Computed values

NbAsS5 (space group C2/m, monoclinic) | r2SCAN+rVV10 | crystal density: 3.61 g/cm3 | atomisation energy per atom: 4.19 eV per atom | total DOS at the Fermi energy: 0.218 per eV per atom
Co3Ni20B6 (space group Fm-3m, cubic) | DFT-r2SCAN | crystal density: 8.48 g/cm3 | energy relative to the most stable decomposition products: 28 meV/atom | atomisation energy per atom: 5.15 eV per atom | total DOS at the Fermi energy: 0.51 per eV per atom
Al2GeSb2 (space group P-421m, tetragonal) | r2SCAN+rVV10 | atomic volume: 27.9 Å³ per atom
Rb2TlInO4 (space group I-4) | DFT-r2SCAN | atomic volume: 19.6 Å³ per atom
Ti6Mo2Mn11 (space group P-6m2, hexagonal), double counting: fixed, bands: pbesol, kelvin: 300 | PBEsol+DMFT at 300 K with a fixed double counting, paramagnetic | PM-state E_gap (DMFT): 0.0 eV | DMFT mass enhancement 1/Z: 1.94 | DMFT-calculated electronic heat capacity coefficient per f.u.: 179.4 mJ/(mol K²) | largest long-time local moment (z component, paramagnetic DMFT): 0.61 Bohr magnetons | maximum DMFT instantaneous local moment √⟨m_z²⟩: 2.25 Bohr magnetons
Ni6O5F2 (space group R-3m, rhombohedral) | r2SCAN+U+rVV10 | crystal density: 6.28 g/cm3 | energy relative to the most stable decomposition products: 30 meV/atom
calcite-type manganese carbonate | r2SCAN+U | modulus of elasticity in shear: 47 GPa | Young's modulus E: 124 GPa
MnVF4 (space group Cmmm, orthorhombic) | r2SCAN+U | total magnetic moment per atom: 0.33 μB per atom
ScHfPt2GeAs (space group P21/m, monoclinic) | r2SCAN+D4 | atomic volume: 16.8 Å³ per atom
SrMg4O5 (space group Immm, orthorhombic) | DFT-r2SCAN | E_form: -2.88 eV per atom
InGaSnGe2Te (space group Pmma, orthorhombic) | r2SCAN+rVV10 | crystal density: 5.50 g/cm3 | energy relative to the most stable decomposition products: 46 meV/atom | atomisation energy per atom: 3.40 eV per atom | total DOS at the Fermi energy: 0.06 per eV per atom
AgFe4F14 (space group P21/c, monoclinic) | DFT-HSE06 | E_form: -2.39 eV per atom
Ti3Cr2Ga3O (space group P63/mcm, hexagonal) | DFT-r2SCAN | maximum on-site magnetic moment: 2.74 Bohr magnetons | μ_0M_s: 0.00 T | absolute value of the spin polarization at EF: 0.00 % | energy change from FM to the most stable non-FM ordering: -396 meV per magnetic atom
LaVMn2 (space group P4/nmm) | DFT-r2SCAN | maximum on-site magnetic moment: 3.95 Bohr magnetons | μ_0M_s: 0.00 T | absolute value of the spin polarization at EF: 0.00 %
tetragonal double perovskite barium yttrium tantalate | DFT-r2SCAN | atomic volume: 15.1 Å³ per atom
Hf2MoMn3 (space group P63/mmc), u: 6.6, double counting: fixed, kelvin: 600 | PBEsol+DMFT at 600 K with U = 6.6 eV and a fixed double counting | magnetic-ion contribution to the states at the poorer edge of the DMFT gap (0 if there is no gap or a wide band sets it): 0.00 %